Calculated properties

[one-shot HSE06 on r2SCAN+rVV10 orbitals and geometries] free-standing (110) slab of monoclinic (P21/c) ZrO2 with 4 cation layers, pristine surface (remark: not checked against measurements): surface energy (mean of both faces) = 1.3 J m-2, energy with respect to the bulk monoclinic (P21/c) phase = 787.0 meV per cation
[one-shot HSE06 on r2SCAN+rVV10 orbitals and geometries] a free-standing (100) film of 6 cation layers cut from antipolar orthorhombic (Pbca) Hf0.5Zr0.5O2, indexed on a 10.0 × 5.2 × 5.1 Å cell, Hf and Zr in alternate planes, 2×1 cell, bare (remark: not checked against measurements): surface energy (mean of both faces) = 1.7 J m-2, energy with respect to the bulk monoclinic (P21/c) phase = 511.0 meV per cation, energy of the parent bulk crystal relative to the bulk monoclinic (P21/c) phase = 54.8 meV per cation